{"formula": "amorphous In-Ga oxide (In:Ga = 3:1)", "case": "O atom (bonded to 3 In and 1 Ga; 2.73 Å from the defect) at two interstitial H from a split H2 (charge 0; as one H on metal and a hydroxyl; the metals nearest to either H are In at 1.9 Å, In at 2.4 Å, Ga at 2.4 Å, In at 2.5 Å and In at 2.9 Å)", "xc": "LAK on r2SCAN geometries", "remark": "such values missed their lab check; a learned potential made the glass", "¹⁷O C_Q [MHz]": -2.10}